Computed values

Task: estimate the r2SCAN ΔSCF result for a Zn atom (neighbours O at 1.97, 1.97, 1.98 and 2.01 Å; nearest metal Zn at 2.84 Å; 2.41 Å from the defect) at interstitial H (charge +1; as a hydroxyl; nearest metals Zn at 2.4 Å, In at 2.5 Å, In at 2.6 Å, In at 2.7 Å and In at 3.0 Å) in amorphous In-Ga-Zn oxide (In:Ga:Zn = 5:1:6) (remark: not checked against measurements; a learned potential made the glass; the structure isn't a minimum in HSE06; without the cell's charged background, about 0.2 eV higher per unit of positive charge).
Answer: zinc 2p core-level binding energy minus its mean value in the film without defects 0.25 eV

Task: estimate the HSE06 ΔSCF on r2SCAN geometries result for a Zn atom (neighbours O at 1.99, 1.99, 1.99 and 2.07 Å; H at 1.78 Å; nearest metal Zn at 2.93 Å; 1.78 Å from the defect) at an O vacancy with one H 2.9 Å away (charge -1; as H on metal; the missing O was bonded to 1 In and 3 Zn; the metals nearest to the vacant site are Zn at 1.5 Å, Zn at 1.6 Å, Zn at 1.9 Å, In at 2.7 Å and In at 2.9 Å) in amorphous In-Zn-O with In:Zn = 1:2 (remark: not checked against measurements; a learned potential made the glass; metals trap two of the electrons, and in HSE06 such forms are almost never as stable as charge +1; without the cell's charged background, about 0.2 eV higher per unit of positive charge).
Answer: zinc 2p core-level binding energy minus its mean value in the film without defects -0.16 eV

Q: What does r2SCAN ΔSCF give for the metal atom (of those within 4 Å) whose 1s level changes most at an O vacancy (charge +2) in InGaZnO$_4$ quenched into the amorphous state at 270 K ps⁻¹ (remark: not checked against measurements; a learned potential made the glass; without the cell's charged background, about 0.2 eV higher per unit of positive charge; some sites include a lasting rearrangement of the glass)?
A: The Zn 2p binding energy minus its mean value in the defect-free film (averaged over 12 Zn sites) is 0.52 eV, the Zn 2p XPS binding-energy shift from the element's average in the defect-free film (lowest of 12 sites occupied by Zn) is -0.32 eV, the Zn 2p binding energy minus its mean over Zn atoms in the defect-free film, highest of 12 sites where the atom in question is Zn is 0.95 eV and the mean Zn 2p core-level binding-energy shift over the 7 sites bonded to 4 O (relative to the Zn mean in the defect-free film) is 0.48 eV.

Q: What does LAK ΔSCF on r2SCAN geometries give for a Zn atom (neighbours O at 2.08, 2.08, 2.09, 2.09, 2.13 and 2.47 Å; nearest metal In at 2.99 Å) in amorphous mixed oxide of indium, gallium and zinc in the atomic proportions 3:2:1 (quenched structure 5, no defects) (remark: not checked against measurements; a learned potential made the glass)?
A: The zinc 2p core-level binding energy minus its mean value in the film without defects is -0.01 eV.

Task: estimate the HSE06 ΔSCF on r2SCAN geometries result for a Zn atom (with a share of the trapped electrons; neighbours O at 1.97, 2.00 and 2.09 Å; nearest metal Zn at 2.57 Å; 1.78 Å from the defect) at an O vacancy (charge 0; the missing O was bonded to 1 In and 3 Zn; nearest metals Zn at 1.6 Å, Zn at 1.8 Å, Zn at 1.8 Å, In at 2.6 Å and Zn at 3.1 Å) in amorphous In-Zn-O with In:Zn = 1:3 (remark: not checked against measurements; a learned potential made the glass).
Answer: zinc 2p core-level binding energy minus its mean value in the film without defects -0.32 eV

Task: estimate the HSE06 ΔSCF on r2SCAN geometries result for a Zn atom (with a share of the trapped electrons; neighbours O at 1.89, 1.89 and 1.93 Å; nearest metal Zn at 2.85 Å; 2.54 Å from the defect) at an O vacancy (charge 0; the missing O was bonded to 1 In and 3 Zn; nearest metals Zn at 1.5 Å, In at 1.9 Å, Zn at 2.3 Å, Zn at 2.5 Å and Zn at 3.7 Å) in amorphous mixed oxide of indium, gallium and zinc in the atomic proportions 2:1:2 (remark: not checked against measurements; a learned potential made the glass).
Answer: zinc 2p core-level binding energy minus its mean value in the film without defects 0.52 eV

Task: estimate the LAK ΔSCF on r2SCAN geometries result for a Zn atom (neighbours O at 2.11, 2.14, 2.15, 2.23 and 2.26 Å; H at 1.80 Å; nearest metal Zn at 3.10 Å; 1.8 Å from the defect) at an O vacancy holding one H (charge -1; as H on metal; the missing O was bonded to 2 In, 1 Ga and 1 Zn; nearest metals Zn at 2.0 Å, Ga at 2.1 Å, In at 2.3 Å, In at 2.5 Å and In at 3.2 Å) in amorphous mixed oxide of indium, gallium and zinc in the atomic proportions 3:1:1 (remark: not checked against measurements; a learned potential made the glass; it may ionize in a larger cell; metals trap two of the electrons, and in HSE06 such forms are almost never as stable as charge +1; without the cell's charged background, about 0.2 eV higher per unit of positive charge).
Answer: zinc 2p core-level binding energy minus its mean value in the film without defects 0.01 eV

Q: What does r2SCAN ΔSCF give for a Zn atom (neighbours O at 1.98, 2.02, 2.06 and 2.19 Å; H at 1.85 Å; nearest metal Ga at 2.87 Å; 1.75 Å from the defect) at an O vacancy holding two H (charge 0; as two H on metals; the missing O was bonded to 1 In, 2 Ga and 1 Zn; nearest metals Ga at 1.7 Å, Zn at 1.8 Å, In at 2.2 Å, Ga at 3.1 Å and In at 3.7 Å) in amorphous mixed oxide of indium, gallium and zinc in the atomic proportions 2:1:1 (remark: not checked against measurements; a learned potential made the glass)?
A: The zinc 2p core-level binding energy minus its mean value in the film without defects is 0.34 eV.

Q: What does HSE06 ΔSCF on r2SCAN geometries give for a Zn atom (with a share of the trapped electrons; neighbours O at 1.95, 2.02 and 2.10 Å; nearest metal In at 2.69 Å; 1.61 Å from the defect) at an O vacancy (charge 0; the missing O was bonded to 2 In and 2 Zn; nearest metals Zn at 1.6 Å, In at 1.9 Å, In at 2.4 Å, Zn at 2.6 Å and Ga at 3.3 Å) in amorphous mixed oxide of indium, gallium and zinc in the atomic proportions 1:1:2 (remark: not checked against measurements; a learned potential made the glass)?
A: The zinc 2p core-level binding energy minus its mean value in the film without defects is 0.03 eV.

Task: estimate the HSE06 ΔSCF result for a Zn atom (bonded to 3 O at 1.85 to 1.96 Å; 3.0 Å from the defect's centre; 1.2 Å into the amorphous InGaZn4O7 from the interface) at an O vacancy with added 2 H (charge +4; 1.0 Å into the amorphous InGaZn4O7 from the interface) in a stack of amorphous HfO2 on amorphous InGaZn4O7 (remark: atoms' shifts narrowly missed their lab check; one small model of the interface; includes a wider rearrangement of the stack; the passivant doesn't stay bonded at the defect).
Answer: Zn 2p core-level shift relative to the same atom in the defect-free structure 1.64 eV

Task: estimate the HSE06 ΔSCF on r2SCAN geometries result for a Zn atom (neighbours O at 1.94, 1.97, 2.01 and 2.03 Å; nearest metal Zn at 2.81 Å) in amorphous Ga-Zn-O with Ga:Zn = 1:5 (quenched structure 5, no defects) (remark: not checked against measurements; a learned potential made the glass).
Answer: zinc 2p core-level binding energy minus its mean value in the film without defects 0.14 eV

Q: What does r2SCAN ΔSCF on HSE06 geometries give for a Zn atom (bonded to 1 N at 1.93 Å and 3 O at 1.95 to 2.17 Å; bonded to the added N; 2.9 Å into the amorphous InGaZn4O7 from the interface) at an O vacancy with added N (charge 0; spin moment 1 μB; 2.2 Å into the amorphous InGaZn4O7 from the interface) in a stack of amorphous InGaZn$_4$O$_7$ with an amorphous Al$_2$O$_3$ overlayer (remark: atoms' shifts narrowly missed their lab check; one small model of the interface; the mean of any spin-split line)?
A: The Zn 2p core-level shift relative to the same atom in the defect-free structure is -0.28 eV.